Q: What does DFT (PBEsol) give for an ultrathin sheet of Bi1 Sb1 Te3 (+1.6% biaxial strain in its plane)?
A: The energy relative to the unstrained cell is 3.629 meV/atom and the mean in-plane stress, positive in tension is 1.105 N/m.

Q: What does Stillinger-Weber (force field) give for sphalerite ZnSe (+2% biaxial strain in the (111) plane)?
A: The energy relative to the unstrained cell is 6.612 meV/atom and the mean in-plane stress, positive in tension is 2.386 GPa.

Task: estimate the DFT (PBEsol) result for Ge2 Hf1 O8 Zr1 in P2, No. 3 (+1.12% shear strain between [010] and [001]).
Answer: energy relative to the unstrained cell 0.135 meV/atom and shear stress 0.367 GPa

Task: estimate the PET-OMAD-S (machine-learned potential) result for In2 N1 P1 Sr4 in Amm2, No. 38 (-1% uniaxial strain along [100]).
Answer: energy relative to the unstrained cell 0.512 meV/atom and uniaxial stress, positive in tension -0.562 GPa

Task: estimate the PET-MAD-S 1.6 (machine-learned potential) result for delta′-NbN (+0.8% uniaxial strain along [0001]).
Answer: energy relative to the unstrained cell 1.166 meV/atom and uniaxial stress, positive in tension 4.515 GPa

Q: What does SevenNet-0 (machine-learned potential) give for Er1 Nb1 O4 in I4̄m2, No. 119 (+4.5% biaxial strain in the (001) plane)?
A: The energy relative to the unstrained cell is 41.01 meV/atom and the mean in-plane stress, positive in tension is 9.565 GPa.

Q: What does GFN1-xTB (tight binding) give for Al1 Ga2 P3 in C222, No. 21 (+1.5% biaxial strain in the (010) plane)?
A: The energy relative to the unstrained cell is 3.111 meV/atom and the mean in-plane stress, positive in tension is 1.491 GPa.

Task: estimate the RPBE result for ordered PbS₀.₅Se₀.₅ in R3̄m, No. 166 (+4.5% shear strain between [1-100] and [0001]).
Answer: energy relative to the unstrained cell 7.612 meV/atom and shear stress 1.839 GPa

Task: estimate the rigid-ion Morse (force field) result for Co1 Mn1 O6 Sn2 in R3, No. 146 (-3% biaxial strain in the (0001) plane) (remark: not the ground state).
Answer: energy relative to the unstrained cell 20.32 meV/atom and mean in-plane stress, positive in tension -9.692 GPa

Task: estimate the PET-MAD-S 1.6 (machine-learned potential) result for C1 N1 Nb1 Ta1 in P3m1, No. 156 (+2.4% biaxial strain in the (0001) plane).
Answer: energy relative to the unstrained cell 22.22 meV/atom and mean in-plane stress, positive in tension 13.10 GPa

Q: What does DFT-LDA give for Ge1 Mg2 O4 in Fd3̄m, No. 227 (+2% biaxial strain in the (110) plane, other dimensions held)?
A: The energy relative to the unstrained cell is 9.843 meV/atom and the mean in-plane stress, positive in tension is 7.598 GPa.

Task: estimate the MEAM (force field) result for Co3 Fe1 in C2/m, No. 12 (+1.2% biaxial strain in the (001) plane).
Answer: energy relative to the unstrained cell 2.545 meV/atom and mean in-plane stress, positive in tension 2.987 GPa